First-principles data

[ωB97M-V//ωB97X-D3(BJ)] gaseous GaCpMe, name: (cyclopentadienyl)(methyl)gallium: Ga 4s character of the excess-electron orbital in the rearranged anion = 36 %, Ga 4p character of the excess-electron orbital in the rearranged anion = 27 %, C 2p character of the excess-electron orbital in the rearranged anion = 26 %, C 2s character of the excess-electron orbital in the rearranged anion = 4 %, portion of the attached electron's MO in the rearranged anion not spanned by the occupied free-atom shells = 4 %, √⟨r²⟩ for the orbital holding the added electron in the rearranged anion = 2.0 Å